Simulation summary

At the GGA-PBEsol level, Bi at the Te position (site 1 of 4) in SnGe<sub>4</sub>SeTe<sub>4</sub> (Cm, monoclinic) (1 out of 12) shows a lattice parameter a of 7.147 angstrom, a b-axis length of 4.175 angstrom, an average of the 6 shortest interatomic distances from the doping site of 2.933 angstrom and a volume change per atom of -0.675 %.
At the GGA-PBEsol level, a (11-20) slab of IrPd<sub>2</sub>NiSi<sub>2</sub> (P3m1, trigonal) (5.9 Å thick layer) shows a surface formation energy of 1.96 J m⁻².